Simulation summary

pyrite-type GeN$_{2}$, (320) surface plane
functional: r2SCAN
remark: may be polar
γ$_{surf}$: 2.60 J/m²

Na$_{2}$AuSn$_{3}$ (space group P6$_{3}$/mmc)
functional: r2SCAN
formation enthalpy: -0.32 eV/atom

Ba3Hf2O7 (space group I4/mmm)
functional: r²SCAN0
V/N: 15.7 Å3/atom

AgHg$_{2}$InTe$_{4}$ (space group I$\bar{4}$2m)
functional: Boltzmann equation in r²SCAN
remark: without scattering by electrons
ratio of maximum to minimum directional lattice thermal conductivity at 300 K from the Boltzmann transport equation with the r2SCAN functional: 1.08
lowest principal lattice thermal conductivity at 300 K from the phonon Boltzmann equation with r2SCAN force constants: 0.78 W m-1 K-1
directionally averaged lattice contribution to the thermal conductivity at 300 K (DFT, r2SCAN): 0.82 W m-1 K-1